- SiHCl3 adsorbed on amorphous SiO2 with 4.1 Si-CH3 per nm², coverage 0.69 per nm², intact: r2SCAN+rVV10 (remark: one small patch, and a learned potential made the glass) shortest nonbonded distance from adsorbate Cl to surface O 3.06 Å, largest change in Si-Cl bond length on adsorption 0.009 Å, largest change in Si-H bond length on adsorption 0.001 Å